Sr2SiO4 (P21/m) (at 4 GPa) was studied in r2SCAN, where its frequency of the lowest Γ-point optical mode (negative values denote imaginary frequencies) equals 58.56 1/cm, its average high-frequency dielectric constant equals 3.007 and its isotropically averaged refractive index n(λ → ∞) equals 1.734. Experimentally, Sr2SiO4 (phase not stated) at ambient pressure has a refractive index of 1.756 (at 589 nm, greatest principal value).
HfTiN2S (I4mm, tetragonal) was studied in MS0, where its calculated band gap E_g equals 1.17 eV.
Ca5OSe4 (I-4m2, tetragonal) was studied in r²SCAN+D3(BJ), where its mean atomic volume equals 29.2 Å³/atom.
Within PET-MAD-S 1.6 (machine-learned potential), La2RhAu (Amm2, orthorhombic) is found to have a K_0 of 61 GPa.
Within PBEsol, V3PtN (Pmmm, orthorhombic) is found to have a formation energy per atom of -0.84 eV per atom.
Sc2HfGa5 (I4mm, tetragonal) was studied in HSE06 (remark: doubtful: it includes the strain energy of another functional's geometry), where its formation energy per atom equals -0.56 eV per atom.
Mo5Pt (Cmmm) was studied in HSE06, where its calculated band gap E_g equals 0.00 eV.
Ca2Zn3S4Te (R3m) was studied in r2SCAN, where its conduction-band effective mass equals 0.24 m_e.
Li2GaAlSe4 (I-42m) was studied in PBE0+SOC, where its mean atomic volume equals 23.0 Å³/atom.
MgCd4S5 (R3m) was studied in HSE06, where its mean atomic volume equals 24.9 Å³/atom.
Within r2SCAN, TiAu5 (Cmmm, orthorhombic) is found to have a DOS near E_F (about ±0.2 eV) of 0.555 states/eV per atom, a spin polarisation of the electronic states near the Fermi level of 27.00 % and a maximum atom-resolved spin moment of 0.824 Bohr magnetons.
Ba2LuO3Cl (P4/nmm, tetragonal) was studied in PBEsol, where its θ_D^el equals 291.7 K.
Within PET-OMat-S+D3(BJ) (machine-learned potential), ScAgS2 (C2, monoclinic) is found to have a K_0 of 77 GPa.
Within WC, BaLa2Se3 (P-3m1, trigonal) is found to have a calculated band gap E_g of 0.00 eV.
AuCu4In (F-43m) was studied in PBEsol, where its frequency of the lowest Γ-point optical mode (negative values denote imaginary frequencies) equals 71.26 1/cm, its total EPC strength λ equals 0.390 and its electron mean free path λ (300 K) equals 10.44 nm.
Na2BeGeSeS3 (P1, triclinic) was studied in r2SCAN, where its hole eff. mass (directional harmonic avg.) equals 0.637 m_e, its highest phonon frequency at q = 0 for the cell used in the calculation equals 534.1 1/cm and its ΔH_mix relative to Na2BeGeSe4 (I-4) and Na2BeGeS4 (I-4) equals 1.301 meV per atom.